Computed values

Compound; Symmetry; Case; Method; Remark; Result
zinc-blende InP; -; In_P center, charge +2, spin 1, about C3v symmetry, nucleus: In with 4 P at 2.54 to 2.57 Å, 6.49 Å from the atom with the most spin, mean of 6 alike; DD-PBE0 on HSE06 geometries; the ground state is unsure; net spin on the atom (in its Voronoi cell) 0.013 electrons
W(CO)6 adsorbed on Cl-terminated Si(111), with one Cl on each top Si atom; -; intact molecule, surface coverage 0.87 nm^-2; r2SCAN+rVV10; -; "net Bader charge on the adsorbate -0.01 e; vacuum level shift on adsorption 0.01 eV"
a-InGaZnO (In:Ga:Zn = 1:1:2); -; "O atom (bonded to 1 In, 1 Ga and 2 Zn; to 1 Ga and 2 Zn without the defect; 3.65 Å from the defect) at an O vacancy (charge +2; the missing O was bonded to 2 In and 2 Zn; nearest metals Zn at 1.8 Å, In at 2.3 Å, In at 2.3 Å, Zn at 2.8 Å and Ga at 3.3 Å)"; LAK on r2SCAN geometries; "such values missed their lab check; a learned potential made the glass"; quadrupole coupling C_Q of ¹⁷O -1.43 MHz
reaction AlH3(N(CH3)3)* → AlH3* + N(CH3)3* on Al/Ir-terminated IrAl(110) precovered with 9.8 F per nm²; -; periodic surface cell of 1.02 square nanometres; r2SCAN+rVV10//rev-vdW-DF2; "the same calculation in rev-vdW-DF2 missed its lab check on clean surfaces' barriers; the surface itself rearranges; a bond is so stretched that an adsorbate may be little more than its pieces; the layer rearranges into a lower form than its reference; it may split as it lands; the layer has a lower arrangement that the search missed; counts from the reactant's rearranged layer; the search may have missed a lower arrangement of the layer; may include a further rebuilding of the surface; no saddle was found on the path"; energy of the proposed path's top above the adsorbed reactant 1.08 eV
amorphous In-Ga oxide (In:Ga = 1:5); -; "In atom (with a share of the trapped electrons; neighbours O at 2.09, 2.20 and 2.21 Å; nearest metal In at 2.80 Å; 2.71 Å from the defect) at interstitial H (charge -1; as a hydroxyl; nearest metals Ga at 2.3 Å, Ga at 2.6 Å, In at 2.7 Å, Ga at 2.8 Å and Ga at 3.1 Å)"; r2SCAN; "a learned potential made the glass; metals trap two of the electrons, and in HSE06 such forms are almost never as stable as charge +1"; gain of s electrons in the atom's sphere (relative to the same atom without the defect) 0.23
clean (0001) surface of cobalt; -; "surface Co atom (bonded to 9 Co, and to Si of the adsorbate; level with the adsorbate-free surface's top heavy atom) beside the adsorbed product of the step SiCl4 → SiCl3* + Cl*, 1.19 nm⁻² coverage"; r2SCAN ΔSCF on r2SCAN+rVV10 geometries; "its lab check passed, but had no case like this; the product may have lower forms; about the mean of a spin-split line"; "core-level Co 2p3/2 binding-energy shift (relative to the substrate's own line) 0.02 eV; initial-state part of the Co 2p3/2 shift (relative to the substrate's own line) -0.17 eV; final-state (screening) part of the Co 2p3/2 shift (relative to the substrate's own line) 0.19 eV"
ZrSiO4; I41/amd; La on Zr's site next to interstitial H, charge 0, C1 symmetry, local vibrational mode: the 3rd highest of 4, mostly of atoms other than the defect's H, in a phonon gap; r2SCAN; its lab check passed, but had no case like this; "harmonic wavenumber 770 cm-1; harmonic wavenumber (96-site cell, one k-point) 790 cm-1; harmonic wavenumber (D in place of the defect's H) 755 cm-1"
Au; Fm-3m; Ga migration by the vacancy mechanism, path: the lowest for long-range travel, on Au's site, paired with a vacancy of Au; r2SCAN; -; migration barrier 0.31 eV
monoclinic HfO2(-111) hydroxylated to 2.3 bridged and 2.3 terminal OH groups/nm²; -; "O atom (bonded to C, and to Hf of the surface; O-C 1.27 Å, O-surface Hf 2.26 Å) of intact adsorbed Co(CO)3(NO), 0.76 nm⁻² coverage"; r2SCAN ΔSCF on r2SCAN+rVV10 geometries; "its lab check passed, but had no case like this; a bond of the surface opens"; "core-level O 1s binding energy (from the vacuum level of the adsorbate-free surface, calibrated to one measured line) 536.59 eV; core-level O 1s binding-energy shift (relative to the substrate's own line) 1.38 eV; initial-state part of the O 1s shift (relative to the substrate's own line) 0.81 eV; final-state (screening) part of the O 1s shift (relative to the substrate's own line) 0.57 eV"
gaseous MoCp2(NH2)2; -; name: diamidobis(cyclopentadienyl)molybdenum; G0W0@ωB97X-D3(BJ)//ωB97X-D3(BJ); not checked against measurements; "binding energy of occupied level 7 (counted from the highest, with levels of like energy grouped) 11.1 eV; binding energy of occupied level 8 (counted from the highest, with levels of like energy grouped) 12.6 eV; binding energy of occupied level 9 (counted from the highest, with levels of like energy grouped) 13.1 eV; binding energy of occupied level 10 (counted from the highest, with levels of like energy grouped) 13.3 eV; binding energy of occupied level 11 (counted from the highest, with levels of like energy grouped) 13.6 eV; binding energy of occupied level 12 (counted from the highest, with levels of like energy grouped) 13.9 eV"
(101)-oriented alpha-cristobalite SiO2 with 4.9 Q3 Si-OH surface sites per nm²; -; band of the bend of OH bonded to Si (one mode per cell) at the reacting site after the step O-SiMe3* + GaMe3 → O-GaMe2* + SiMe4 (earlier: SiMe3(NMe2) binds at O-H and loses NMe2 as HNMe2), slab model with a cell area of 1.6 nm²; PBEsol; "not checked against measurements; the product may have lower forms"; infrared intensity (per cell, field normal to the surface) 38 km/mol
2×1 reconstruction of the clean Si(001) surface; -; neutral S atom on Si's site, 2.36 nm² simulation cell; rev-vdW-DF2//r2SCAN+rVV10; "r2SCAN+rVV10 missed its lab check; its electronic state is in doubt; the reference's carrier lies at the surface, so it depends on that one's depth"; "segregation energy from the ninth atomic layer to the third atomic layer (under a dimer row) (negative if favourable) -0.99 eV; segregation energy from the ninth atomic layer to the fourth atomic layer (between the dimer rows) (negative if favourable) -0.25 eV"
amorphous In-Ga-Zn oxide (In:Ga:Zn = 5:1:6); -; O atom (bonded to 4 In at 2.02 to 2.58 Å), defect-free, quenched sample 6; LAK on r2SCAN geometries; "such values missed their lab check; a learned potential made the glass"; quadrupole coupling C_Q of ¹⁷O 3.21 MHz
non-crystalline MgSiO3; -; reaction Mg-O + NH3 → Mg-NH2 + H-O of one molecule with one Mg-O bond, at one 1.91 Å bond picked for a low transition state, with the attacked Mg bonded to 5 O, and the leaving O to 1 Si and 2 Mg at angles of 88° and 170° to the bond, at the transition state; r2SCAN+rVV10; "a learned potential made the glass; other bonds change too; the attacked bond doesn't fully break"; "Bader charge of the attacked Mg 1.71 e; Bader charge of the leaving O -1.54 e; Bader charge of the molecule's N -1.56 e; Bader charge of the transferred H 0.66 e"
amorphous In-Ga-Zn oxide (In:Ga:Zn = 1:3:2); -; "O atom (neighbours Ga at 1.87 Å (which has 4 O), Zn at 2.13 Å (5 O), Ga at 2.19 Å (5 O), In at 2.26 Å (6 O); 2.6 Å from the defect) at an O vacancy (charge +2; the missing O was bonded to 1 In and 2 Ga; nearest metals In at 2.2 Å, Ga at 2.4 Å, Ga at 2.8 Å, Ga at 2.9 Å and Zn at 3.0 Å)"; r2SCAN with half a core hole; "such values missed their lab check; a learned potential made the glass"; "shift of the onset of the O K-edge absorption (relative to the same atom without the defect) 0.13 eV; shift of the centroid of the O K-edge absorption (relative to the same atom without the defect) -0.21 eV"
HI adsorbate on the Rh(111) slab with a pre-existing adlayer of 1.9 Cp rings/nm²; -; periodic surface cell of 1.57 square nanometres; RPBE//rev-vdW-DF2; the same calculation in rev-vdW-DF2 missed its lab check on clean surfaces; adsorption energy (negative if bound) 0.14 eV